Formula	Symmetry	Functional	Result
Sr6MgZn5	Cmmm	DFT (r2SCAN)	4d-projected local density of states at the Fermi level per eV per strontium atom 0.83; 3d-projected local density of states at the Fermi level per eV per zinc atom 0.004
La2Zn2Si3	Cmcm	DFT (r2SCAN)	Si 3p orbital occupancy per atom 3.1; band center ε_3p − EF of occupied Si states -3.23 eV
orthorhombic La2SbSe5	Pbam	r2SCAN+rVV10	real part of the dielectric constant at a wavelength of 633 nm 14; Im(ε) at 633 nm 8.2
tetragonal AgPd4Sc5	P4/mmm	DFT (r2SCAN)	optical reflectivity R at 450 nm 23 %; optical reflectivity R at 550 nm 38 %; optical reflectivity R at 633 nm 57 %; optical reflectivity R at 650 nm 60 %